Al3InP4 [P-43m, cubic], indium-site strontium (Sr_In), atomically ordered alloy by DD-RSH-CAM (remark: this method missed its lab check on levels) → zero-phonon line for electron capture in charge state 0 1.78 eV, relaxation energy E_rel (electron capture, initial charge 0) 0.26 eV, avg. phonon energy (e⁻ capture at q = 0) 32 meV, Huang–Rhys factor (lower bound) for electron capture in the 0 charge state 8.1, configuration-coordinate crossing-point barrier for electron capture by the 0 charge state 2.20 eV, emission maximum assuming radiative electron capture by a center of charge 0 1.52 eV
GaAl7N8 [Cm], Nb on Al's site, an ordered alloy, on the 4b site with 4 N neighbours at a mean 1.89 Å by DD-RSH-CAM → zero-phonon transition energy for hole capture by the q = +1 defect 3.19 eV, Franck–Condon shift for hole capture at charge +1 0.83 eV, ⟨ħω⟩ (h⁺ capture, initial q = +1) 89 meV, S (Huang–Rhys, lower bound) for h⁺ capture at q = +1 9.3, classical activation energy for non-radiative capture of a hole by the defect with charge +1 1.66 eV, Eem (radiative h⁺ capture, initial charge +1) 2.35 eV
ScAl7N8 [Cm], Er on Sc's site, an ordered alloy by r2SCAN with HSE06 band edges + a polaron self-interaction correction → zero-phonon line for electron capture in charge state +1 4.59 eV, relaxation energy E_rel (electron capture, initial charge +1) 0.66 eV, avg. phonon energy (e⁻ capture at q = +1) 71 meV, Huang–Rhys factor (lower bound) for electron capture in the +1 charge state 9.3, configuration-coordinate crossing-point barrier for electron capture by the +1 charge state 5.90 eV, full width at half maximum of the emission band at 300 K for electron capture at charge +1 0.54 eV
rhombohedral TiBaO3, interstitial phosphorus (P_i) by r2SCAN with HSE06 band edges + a polaron self-interaction correction (remark: a lower state may be missing) → zero-phonon transition energy for hole capture by the q = +2 defect 3.50 eV, Franck–Condon shift for hole capture at charge +2 0.81 eV, ⟨ħω⟩ (h⁺ capture, initial q = +2) 87 meV, S (Huang–Rhys, lower bound) for h⁺ capture at q = +2 9.3, classical activation energy for non-radiative capture of a hole by the defect with charge +2 2.24 eV, PL FWHM (300 K, hole capture, initial charge +2) 0.65 eV
Zn7MgSe8 [F-43m, cubic], zinc-site carbon (C_Zn), site 24g of an ordered alloy, 4 Se neighbours, ⟨d⟩ = 2.46 Å by HSE → zero-phonon transition energy for hole capture by the q = 0 defect 1.56 eV, Franck–Condon shift for hole capture at charge 0 0.82 eV, ⟨ħω⟩ (h⁺ capture, initial q = 0) 22 meV, S (Huang–Rhys, lower bound) for h⁺ capture at q = 0 37.8, classical activation energy for non-radiative capture of a hole by the defect with charge 0 0.17 eV, Eem (radiative h⁺ capture, initial charge 0) 0.74 eV
CdMg3Te4 [P-43m, cubic], tellurium-site boron (B_Te), atomically ordered alloy by HSE → zero-phonon line for electron capture in charge state 0 1.42 eV, relaxation energy E_rel (electron capture, initial charge 0) 0.41 eV, avg. phonon energy (e⁻ capture at q = 0) 27 meV, Huang–Rhys factor (lower bound) for electron capture in the 0 charge state 15.1, configuration-coordinate crossing-point barrier for electron capture by the 0 charge state 0.64 eV, emission maximum assuming radiative electron capture by a center of charge 0 1.02 eV
GaAl3P4 [P-43m], Nb on Ga's site, an ordered alloy by HSE → zero-phonon line for electron capture in charge state +1 1.40 eV, relaxation energy E_rel (electron capture, initial charge +1) 0.16 eV, avg. phonon energy (e⁻ capture at q = +1) 46 meV, Huang–Rhys factor (lower bound) for electron capture in the +1 charge state 3.4, configuration-coordinate crossing-point barrier for electron capture by the +1 charge state 2.44 eV, emission maximum assuming radiative electron capture by a center of charge +1 1.24 eV
InAlP2 [P-4m2], Zr on In's site by HSE (remark: a lower state may be missing; this method missed its lab check on levels) → zero-phonon transition energy for hole capture by the q = 0 defect 1.47 eV, Franck–Condon shift for hole capture at charge 0 0.16 eV, ⟨ħω⟩ (h⁺ capture, initial q = 0) 41 meV, S (Huang–Rhys, lower bound) for h⁺ capture at q = 0 3.9, classical activation energy for non-radiative capture of a hole by the defect with charge 0 2.71 eV, Eem (radiative h⁺ capture, initial charge 0) 1.31 eV
ZnMgO2 [Pmc21, orthorhombic], magnesium-site cerium (Ce_Mg), atomically ordered alloy by HSE (remark: not checked against measurements) → zero-phonon line for electron capture in charge state +2 2.04 eV, relaxation energy E_rel (electron capture, initial charge +2) 1.13 eV, avg. phonon energy (e⁻ capture at q = +2) 76 meV, Huang–Rhys factor (lower bound) for electron capture in the +2 charge state 14.8, configuration-coordinate crossing-point barrier for electron capture by the +2 charge state 0.18 eV, emission maximum assuming radiative electron capture by a center of charge +2 0.91 eV
Si2CN4 [Aea2], K on Si's site by DD-RSH-CAM → zero-phonon transition energy for hole capture by the q = -3 defect 3.81 eV, Franck–Condon shift for hole capture at charge -3 1.03 eV, ⟨ħω⟩ (h⁺ capture, initial q = -3) 107 meV, classical activation energy for non-radiative capture of a hole by the defect with charge -3 1.89 eV, Eem (radiative h⁺ capture, initial charge -3) 2.79 eV, PL FWHM (300 K, hole capture, initial charge -3) 0.79 eV
ZnMgSe2 [P-4m2, tetragonal], magnesium-site cobalt (Co_Mg), atomically ordered alloy by r2SCAN+rVV10 with HSE06 band edges (remark: this method missed its lab check on levels) → zero-phonon line for electron capture in charge state +1 2.67 eV, relaxation energy E_rel (electron capture, initial charge +1) 0.24 eV, avg. phonon energy (e⁻ capture at q = +1) 28 meV, Huang–Rhys factor (lower bound) for electron capture in the +1 charge state 8.6, configuration-coordinate crossing-point barrier for electron capture by the +1 charge state 6.02 eV, full width at half maximum of the emission band at 300 K for electron capture at charge +1 0.28 eV
molybdenite (MoS2) [P63/mmc, hexagonal], molybdenum-site platinum (Pt_Mo) by HSE → zero-phonon line for electron capture in charge state 0 0.72 eV, configuration-coordinate crossing-point barrier for electron capture by the 0 charge state 0.52 eV, emission maximum assuming radiative electron capture by a center of charge 0 0.56 eV
Zn$_{2}$SnO$_{4}$ (zinc tin oxide) [#91], substitutional Er on the Sn site by DD-RSH-CAM (remark: a charge may not be stable; this method missed its lab check on levels) → zero-phonon line for electron capture in charge state 0 2.90 eV, relaxation energy E_rel (electron capture, initial charge 0) 1.54 eV, avg. phonon energy (e⁻ capture at q = 0) 42 meV, Huang–Rhys factor (lower bound) for electron capture in the 0 charge state 36.5, configuration-coordinate crossing-point barrier for electron capture by the 0 charge state 0.30 eV, emission maximum assuming radiative electron capture by a center of charge 0 1.36 eV
AlGa7As8 [F-43m, cubic], aluminum-site carbon (C_Al), atomically ordered alloy by HSE (remark: a charge may not be stable; this method missed its lab check on levels) → zero-phonon transition energy for hole capture by the q = 0 defect 1.18 eV, Franck–Condon shift for hole capture at charge 0 0.12 eV, ⟨ħω⟩ (h⁺ capture, initial q = 0) 28 meV, S (Huang–Rhys, lower bound) for h⁺ capture at q = 0 4.1, classical activation energy for non-radiative capture of a hole by the defect with charge 0 2.41 eV, Eem (radiative h⁺ capture, initial charge 0) 1.06 eV
HfZrO4 [P21], Pb on Zr's site, an ordered alloy by r2SCAN with HSE06 band edges → zero-phonon line for electron capture in charge state -1 2.87 eV, relaxation energy E_rel (electron capture, initial charge -1) 0.92 eV, avg. phonon energy (e⁻ capture at q = -1) 67 meV, Huang–Rhys factor (lower bound) for electron capture in the -1 charge state 13.7, configuration-coordinate crossing-point barrier for electron capture by the -1 charge state 1.03 eV, full width at half maximum of the emission band at 300 K for electron capture at charge -1 0.63 eV
zircon-type ZrSiO4, silicon-site palladium (Pd_Si) by r2SCAN with HSE06 band edges → zero-phonon transition energy for hole capture by the q = -2 defect 3.65 eV, Franck–Condon shift for hole capture at charge -2 0.94 eV, ⟨ħω⟩ (h⁺ capture, initial q = -2) 68 meV, S (Huang–Rhys, lower bound) for h⁺ capture at q = -2 13.8, classical activation energy for non-radiative capture of a hole by the defect with charge -2 1.95 eV, PL FWHM (300 K, hole capture, initial charge -2) 0.64 eV